formula	symmetry	case	theory	remark	result
tetragonal CuSb2U	P4/nmm	Co dopant on a Cu site (CoCu), sublattice concentration 1/8	PBEsol	doubtful	lattice parameter a 4.296 Å; c 9.220 Å; average bond length at the dopant site (4 nearest neighbors) 2.624 Å; change in cell volume per atom -0.755 %
orthorhombic Co3Cr2Ni3	Pmmm	Ag dopant on a Ni site (AgNi) (next to 6 Co, 4 Cr and 2 Ni), sublattice concentration 1/12	r²SCAN	doubtful: the cell may not be fully relaxed	lattice parameter a 3.577 Å; length of lattice vector b 3.496 Å; c 7.281 Å; average bond length at the dopant site (12 nearest neighbors) 2.612 Å; change in cell volume per atom 3.588 %
BaH2I2O7	C2/c	Br substituting for O (site 4 of 4), 1 in 14	PBEsol	-	lattice parameter a 14.00 Å; length of lattice vector b 7.797 Å; c 10.09 Å; mean dopant–nearest-neighbour distance 2.378 Å; change in cell volume per atom 7.832 %
Ir3Zn	I4/mmm	-	r²SCAN	-	lattice parameter a 3.839 Å; c 7.585 Å; D_calc 19.07 g/cc; avg. NN distance rNN 2.698 Å; shortest interatomic contact 2.698 Å